r²SCAN gives the recoil ejection of Si from the surface of rearranged form of bare β-Si3N4(0001) (kick along the outward normal to the Si atom, which has 3 Si-N bonds to the surface and lies 0.66 Å below the highest atom, 1.50 nm² cell at 0 K) (remark: not checked against measurements) a frozen-atom removal energy (to take neutral Si far away with every atom frozen) of 13.12 eV.

RPBE on r2SCAN geometries predicts that the recoil ejection of Mo from the surface of monolayer of MoS2, then modified (S replaced by O: 2.9 per nm²) (kick along the outward normal to the Mo atom, which has 4 Mo-S and 2 Mo-O bonds to the surface and lies 1.66 Å below the highest atom, 1.40 nm² cell at 0 K) (remark: not checked against measurements) has a frozen-atom removal energy (to take neutral Mo far away with every atom frozen) of 13.14 eV.

r2SCAN+rVV10 on r2SCAN geometries gives the recoil ejection of Cl from the surface of α-quartz SiO2 (0001) face, 9.7 geminal silanols per square nanometre, after adding 4.2 HCl units per square nanometre (kick along the outward normal to the Cl atom, which has no covalent bonds to the surface and lies 1.03 Å below the highest atom, 1.44 nm² cell at 0 K) (remark: not checked against measurements; it's an ion on the surface but leaves neutral, so this includes moving an electron) a frozen-atom removal energy (to take neutral Cl far away with every atom frozen) of 5.70 eV.

PBEsol on r2SCAN geometries predicts that the recoil ejection of TiH from the surface of initially bare TiN(100), then modified (added H: 11.2 per nm²) (kick along the outward normal to the group TiH as a whole, which has 4 Ti-N and 1 Ti-H bonds to the surface and whose Ti lies 2.67 Å below the highest atom, 0.71 nm² cell at 0 K) (remark: not checked against measurements) has a frozen-atom removal energy (to take neutral TiH far away with every atom frozen) of 9.25 eV.

RPBE on r2SCAN geometries gives the recoil ejection of ZnCl2 from the surface of rearranged form of amorphous InGaZnO4 with OH, then modified (added HCl: 6.9 per nm²) (kick along the outward normal to the group ZnCl2 as a whole, which has 2 Zn-Cl bonds to the surface and whose Zn lies 2.13 Å below the highest atom, 1.16 nm² cell at 0 K) (remark: not checked against measurements; a learned potential made the glass) a frozen-atom removal energy (to take neutral ZnCl2 far away with every atom frozen) of 2.05 eV.

r2SCAN+rVV10 on r2SCAN geometries gives the recoil ejection of F from the surface of rearranged form of amorphous Al2O3 with F (kick along the outward normal to the F atom, which has 1 F-Al bond to the surface and is outermost, 1.11 nm² cell at 0 K) (remark: not checked against measurements; a learned potential made the glass) a frozen-atom removal energy (to take neutral F far away with every atom frozen) of 7.06 eV.

PBEsol on r2SCAN geometries predicts that the recoil ejection of HfBr from the surface of bromine-modified reconstructed m-HfO2(001), with O replaced by 2 Br (0.9 per 100 Å²) (outward-normal kick to the whole HfBr group incl. shared ligands, 5 Hf-O and 2 Br-Hf bonds to the surface, Hf 1.92 Å below the highest atom, 1.06 nm² cell, 0 K) (remark: not checked against measurements) has a frozen-atom removal energy (to take neutral HfBr far away with every atom frozen) of 21.61 eV.

PBEsol on r2SCAN geometries predicts that the recoil ejection of I from the surface of hydrogen-terminated silicon (111) surface (one H per topmost atom) after replacing 5.2 hydrogen atoms per square nanometer with iodine (I recoil perpendicular to and away from the surface, outermost site, 1 I–Si surface bond, cell area 1.15 nm², 0 K) (remark: the same calculation in r2SCAN missed its lab check on differences between elements' cohesive energies) has a frozen-atom removal energy (to take neutral I far away with every atom frozen) of 3.07 eV.

r2SCAN+rVV10 on r2SCAN geometries gives the recoil ejection of H from the surface of initially clean Cu(111) with 27.3 H atoms added per nm² (primary knock-on atom H in the topmost position, 3 H–Cu bonds to the slab, directed along the normal toward vacuum, 0.66 nm² cell, 0 K) (remark: the same calculation in r2SCAN missed its lab check on differences between elements' cohesive energies) a frozen-atom removal energy (to take neutral H far away with every atom frozen) of 2.55 eV.

RPBE on r2SCAN geometries gives the recoil ejection of AsCl from the surface of Cl-modified GaAs(110) (1.5 Cl nm⁻² added to the bare surface) (AsCl recoiling as a unit along the outward normal, bound to the surface by 3 As–Ga bonds, its As initially 1.99 Å below the uppermost atom, 1.35 nm² supercell at 0 K) (remark: not checked against measurements) a frozen-atom removal energy (to take neutral AsCl far away with every atom frozen) of 3.61 eV.

PBEsol on r2SCAN geometries predicts that the recoil ejection of O from the surface of initially bare Al(110), then modified (added O: 1.1 per nm²) (kick along the outward normal to the O atom, which has 3 O-Al bonds to the surface and is outermost, 0.90 nm² cell at 0 K) (remark: the same calculation in r2SCAN missed its lab check on differences between elements' cohesive energies) has a frozen-atom removal energy (to take neutral O far away with every atom frozen) of 7.50 eV.

r2SCAN+rVV10 on r2SCAN geometries gives the recoil ejection of S from the surface of initially clean Mo(110) with 7.2 S atoms added per nm² (outward normal impulse on the sulfur atom, bound to the surface via 4 molybdenum neighbors and recessed 0.01 Å from the highest atom, 0.84 nm² simulation cell at 0 K) (remark: the same calculation in r2SCAN missed its lab check on differences between elements' cohesive energies) a frozen-atom removal energy (to take neutral S far away with every atom frozen) of 6.14 eV.